Computed values

Formula; Symmetry; Case; Method; Remark; Al–O distance (4th nearest O atom) [Å]; Al–O stretching force constant for the 4th nearest O atom [eV/Å²]; Al–O distance (5th nearest O atom) [Å]; Al–O stretching force constant for the 5th nearest O atom [eV/Å²]; Shortest Al–Zn interatomic distance [Å]; Radial force constant of the shortest Al–Zn pair [eV/Å²]
rhombohedral indium gallium zinc oxide (ZnInGaO4); R3m, rhombohedral; Al_i, ordered model, charge +3; DFT-PBEsol; its small supercell probably lowers the symmetry; 1.93; 3.1; 2.09; -0.6; 2.53; 5.2